First-principles data

With r2SCAN+rVV10, we obtain for neutral Li_i in NbSe4W in Pmmn (24-atom host supercell) (remark: doubtful) a mean density of states in a window of roughly ±0.4 eV centred on EF of 0.357 states/eV per atom.
With GGA-PBE, we obtain for neutral V_Pd in L11 PdPt (32-atom host supercell) (remark: doubtful) a mean density of states in a window of roughly ±0.4 eV centred on EF of 1.505 states/eV per atom.
With GGA-PBE, we obtain for a neutral Co vacancy (site 1 of 2) in CaZrCo4Si4 in C2/m (30-atom cell) a mean density of states in a window of roughly ±0.4 eV centred on EF of 0.577 states/eV per atom.
Calculations on S_Cl in a sheet of ClY (S doping level: 25%) with r²SCAN yield a mean density of states in a window of roughly ±0.4 eV centred on EF of 0.811 states/eV per atom.
With r²SCAN, we obtain for W_Ti in H2TiZr in Pmmm (1 out of 8) a mean density of states in a window of roughly ±0.4 eV centred on EF of 0.535 states/eV per atom.
With RPBE, we obtain for Zr_W (site 1 of 4) in MoN3W2 in P3m1 (Zr doping level: 6.25%) a mean density of states in a window of roughly ±0.4 eV centred on EF of 0.662 states/eV per atom.
With r²SCAN, we obtain for Bi_Sn in MoSe4Sn in P-6m2 (1 out of 4) a mean density of states in a window of roughly ±0.4 eV centred on EF of 0.325 states/eV per atom.
Calculations on neutral V_Sn (next to 4 Al, 1 Ga and 4 Mn) in AlGaMn2Sn2 in P4mm (24-atom host supercell) with r²SCAN yield a mean density of states in a window of roughly ±0.4 eV centred on EF of 0.482 states/eV per atom, a DOS spin polarization near EF of -30.54 %, a net magnetic moment of the simulation cell (spin only) of 27 μ_B and a largest local magnetic moment (spin contribution) of 3.553 μ_B.
Calculations on HfS2Te2Zr in Pm with r²SCAN yield a mean density of states in a window of roughly ±0.4 eV centred on EF of 0.126 states/eV per atom.
Calculations on Na_Hf in HfN2Zr in P4/mmm (1 out of 8) with GGA-PBE yield a mean density of states in a window of roughly ±0.4 eV centred on EF of 0.304 states/eV per atom.
With GGA-PBEsol, we obtain for Ge_Si (site 3 of 4) in PdPt3Si4 in Pm (1 out of 16) a mean density of states in a window of roughly ±0.4 eV centred on EF of 0.247 states/eV per atom.
Calculations on neutral V_Zr in N5Ti4Zr in R-3m (40-atom host supercell) with r2SCAN+D3(BJ)-ATM yield a mean density of states in a window of roughly ±0.4 eV centred on EF of 0.369 states/eV per atom.
Calculations on Mo_Ta (site 2 of 2) in C5Ta4Zr in C2/m (1 out of 12) with optB86b-vdW yield a mean density of states in a window of roughly ±0.4 eV centred on EF of 0.288 states/eV per atom.
With GGA-PBEsol, we obtain for AsSn3Te7Zr in Cm (pair in the close arrangement) (remark: doubtful: the cells may differ in a second way, such as a distortion that only some of them made, so their differences needn't come from the stated change) a mean density of states in a window of roughly ±0.4 eV centred on EF of 0.256 states/eV per atom and a binding energy Eb of the defect pair (negative for attraction) of -1.363 eV.
Calculations on neutral Ge_Cd in CdCr6Ge in Pm-3 (32-atom host supercell) with GGA-PBE yield a mean density of states in a window of roughly ±0.4 eV centred on EF of 0.766 states/eV per atom.
Calculations on a neutral Te vacancy (next to 3 Sb and 3 Sc) in ScGeSbTe4 in R3m (28-atom cell) with r²SCAN (remark: doubtful) yield a mean density of states in a window of roughly ±0.4 eV centred on EF of 0.239 states/eV per atom.